{"formula": "cubic elpasolite Cs2NaTmCl6", "xc": "DFT (r2SCAN)", "theoretical density [g/cm^3]": 3.66, "formation energy with respect to competing phases [meV atom⁻¹]": -28}
{"formula": "perovskite neodymium scandium oxide", "case": "gap: own, wavelength: 228, period: 118, width: 35, height: 177", "xc": "r2SCAN, with independent particles", "film n at 228 nm": 3.00, "extinction coefficient k of the film at 228 nm": 0.32}
{"formula": "MgBeSe2(101) slab", "sg": "I-42d, tetragonal", "xc": "DFT (r2SCAN)", "surface energy per unit area [J m⁻²]": 0.65}
{"formula": "TiCrC2", "sg": "R-3m, rhombohedral", "xc": "DFT-PBEsol", "average volume per atom [Å³/atom]": 8.9}
{"formula": "Ta3Mo", "sg": "Immm", "xc": "the Boltzmann equation for a metal (on r2SCAN's electron-phonon coupling, with PBEsol's spin-orbit correction)", "r2SCAN electron mean free path at 300 K, including any spin-orbit correction [nm]": 5.6, "ρph(300 K) from r2SCAN with any SOC correction [uOhm cm]": 15.69, "electrical resistivity of a square nanowire 8 nm wide at 300 K (r2SCAN, with any SOC correction) [uOhm cm]": 16.3, "electron Drude lifetime τD at T = 300 K from r2SCAN, with spin–orbit correction if any [fs]": 8.6, "resistivity anisotropy ρ_max/ρ_min": 2.56, "phonon-limited resistivity along the most conductive direction at 300 K [uOhm cm]": 10.59}
{"formula": "VF2", "sg": "P42/mnm", "xc": "r2SCAN+rVV10", "E_form [eV per atom]": -3.08}
{"formula": "copper magnesium tin selenide", "sg": "I-42m, tetragonal", "xc": "DFT (r2SCAN)", "E_form [eV per atom]": -0.62}
{"formula": "LiN2", "sg": "P6_3/mmc, hexagonal", "xc": "DFT (r2SCAN)", "Vzz(N) [10²¹ V/m²]": -4.60, "N quadrupolar asymmetry parameter ηQ": 0.00, "¹⁴N NQR frequency ν_+ [MHz]": 1.705}